Computed values

SnSbTe (P-3m1), wavelength: 300, thickness: 10; DFT (PBEsol); b* color value (+ yellow, − blue) -1; CIELAB chroma C*ab 2; α_sol (flat surface) 29 %; light transmittance τv of a layer of thickness 10 nm under daylight illumination 12 %; width of the photon-energy interval showing hyperbolic behaviour 0.00 eV; polarised reflectance contrast ΔR at 300 nm 0 points
rutile RuO2, wavelength: 633, thickness: 200; DFT (PBEsol); b* color value (+ yellow, − blue) 5; CIELAB chroma C*ab 43; α_sol (flat surface) 44 %; light transmittance τv of a layer of thickness 200 nm under daylight illumination 4 %; width of the photon-energy interval showing hyperbolic behaviour 0.00 eV; polarised reflectance contrast ΔR at 633 nm 8 points
MgPdZn (P4/nmm), wavelength: 800, thickness: 10; DFT (PBEsol); b* color value (+ yellow, − blue) 10; CIELAB chroma C*ab 10; α_sol (flat surface) 20 %; light transmittance τv of a layer of thickness 10 nm under daylight illumination 36 %; width of the photon-energy interval showing hyperbolic behaviour 0.00 eV; polarised reflectance contrast ΔR at 800 nm 6 points
Li6Au7Al16 (Fm-3m), wavelength: 633, thickness: 10; DFT (PBEsol); b* color value (+ yellow, − blue) -3; CIELAB chroma C*ab 3; α_sol (flat surface) 37 %; light transmittance τv of a layer of thickness 10 nm under daylight illumination 14 %; width of the photon-energy interval showing hyperbolic behaviour 0.00 eV; polarised reflectance contrast ΔR at 633 nm 0 points
MgPd2Ga (Fm-3m), wavelength: 633, thickness: 10; DFT (PBEsol); b* color value (+ yellow, − blue) 24; CIELAB chroma C*ab 26; α_sol (flat surface) 28 %; light transmittance τv of a layer of thickness 10 nm under daylight illumination 58 %; width of the photon-energy interval showing hyperbolic behaviour 0.00 eV; polarised reflectance contrast ΔR at 633 nm 0 points
LiMgTl2 (Fm-3m), wavelength: 250, thickness: 10; DFT (PBEsol); b* color value (+ yellow, − blue) 21; CIELAB chroma C*ab 22; α_sol (flat surface) 12 %; light transmittance τv of a layer of thickness 10 nm under daylight illumination 47 %; width of the photon-energy interval showing hyperbolic behaviour 0.00 eV; polarised reflectance contrast ΔR at 250 nm 0 points
Sc2Zr3S7 (P-1), wavelength: 633, thickness: 200; DFT (PBEsol); b* color value (+ yellow, − blue) -4; CIELAB chroma C*ab 7; α_sol (flat surface) 55 %; light transmittance τv of a layer of thickness 200 nm under daylight illumination 1 %; width of the photon-energy interval showing hyperbolic behaviour 0.00 eV; polarised reflectance contrast ΔR at 633 nm 1 points
Ti2Ag2Al (I4/mmm), wavelength: 300, thickness: 10; DFT (PBEsol); b* color value (+ yellow, − blue) 4; CIELAB chroma C*ab 5; α_sol (flat surface) 40 %; light transmittance τv of a layer of thickness 10 nm under daylight illumination 21 %; width of the photon-energy interval showing hyperbolic behaviour 0.00 eV; polarised reflectance contrast ΔR at 300 nm 3 points
BaNiCuP2 (I-4m2), wavelength: 633, thickness: 10; DFT (PBEsol); b* color value (+ yellow, − blue) 8; CIELAB chroma C*ab 9; α_sol (flat surface) 47 %; light transmittance τv of a layer of thickness 10 nm under daylight illumination 51 %; width of the photon-energy interval showing hyperbolic behaviour 0.00 eV; polarised reflectance contrast ΔR at 633 nm 10 points
MgAuIn (F-43m), wavelength: 633, thickness: 10; DFT (PBEsol); b* color value (+ yellow, − blue) 31; CIELAB chroma C*ab 31; α_sol (flat surface) 23 %; T_vis (10 nm film) 56 %; width of the photon-energy interval showing hyperbolic behaviour 0.00 eV
TiMo2AlC2 (P63/mmc), wavelength: 633, thickness: 10; DFT (PBEsol); b* color value (+ yellow, − blue) -1; CIELAB chroma C*ab 2; α_sol (flat surface) 48 %; light transmittance τv of a layer of thickness 10 nm under daylight illumination 26 %; width of the photon-energy interval showing hyperbolic behaviour 0.00 eV; polarised reflectance contrast ΔR at 633 nm 1 points
CaMg7B2 (P3m1), wavelength: 564, thickness: 10; DFT (PBEsol); b* color value (+ yellow, − blue) 1; CIELAB chroma C*ab 2; α_sol (flat surface) 13 %; light transmittance τv of a layer of thickness 10 nm under daylight illumination 33 %; width of the photon-energy interval showing hyperbolic behaviour 0.00 eV; polarised reflectance contrast ΔR at 564 nm 2 points